First-principles data

ordered Al0.5In0.5N (P-4m2), +3% uniaxial strain along [100] by r²SCAN+D3(BJ) (remark: without LO-TO splitting) => top zone-centre optical mode 635 cm-1
ordered FrCs0.5K1.5Cl3 (C2/m) by DFT-PBEsol (remark: doubtful) => hole conductivity effective mass (directional harmonic mean) 1.588 mₑ
PtSc3O (Pm-3m) by DFT (r2SCAN) => E_f -1.9 eV/atom
ordered Zn0.5Hg0.5Te0.5Se0.5 (Cm) by PET-MAD-S 1.6 (machine-learned potential) => lowest zone-center optical phonon frequency (negative if imaginary) 20.81 cm-1
Hf3B4 (Immm) by r²SCAN+D3(BJ)-ATM => cell volume per atom 12 Å^3/atom
NiTiGe (Pnma) by MACE-MPA-0 (machine-learned potential) => E_f -0.7 eV/atom
CoMo3 (Pm-3n), on the lattice of Mo3Al by DFT (r2SCAN) (remark: doubtful) => lowest zone-center optical phonon frequency (negative if imaginary) 114.9 cm-1
InGaPSb (R3m), on the lattice of InGaAsSb by WC => near-Fermi-level density of states (DOS, window half-width ≈ 0.2 eV) 0.143 states/eV per atom
ordered Cd0.75Zn0.25S0.5Te0.5 (R3m) by DFT (r2SCAN) => E_f -0.7 eV/atom
Ti6PdPt (Pm-3), +0.75% biaxial strain in the (110) plane by DFT (r2SCAN) => near-Fermi-level density of states (DOS, window half-width ≈ 0.2 eV) 1.220 states/eV per atom, strain energy 1.061 meV atom⁻¹, mean in-plane normal stress in the tension-positive convention 1.425 GPa
ordered Sc0.5Ga0.25Al0.25N (P4/mmm), at 4.5 GPa by DFT (r2SCAN) (remark: without LO-TO splitting) => top zone-centre optical mode 769 cm-1
Cu2AlGaSe2Te2 (C2) by PBEsol+D3(BJ) => cell volume per atom 23 Å^3/atom